Calculated properties

W (Im-3m), free-standing 4.94 nm thick (110) film, 22 atomic layers, 300 K, current along [001]
functional: PBEsol on rescaled r2SCAN geometries
remark: not checked against measurements
ballistic conductance divided by width (Gb/W): 64.8 G₀/nm
area-normalized ballistic conductance: 1.02 ×10¹⁵ S/m²
ballistic conductance per unit area relative to bulk: 1.03
σ/σ_bulk (same constant τ): 0.948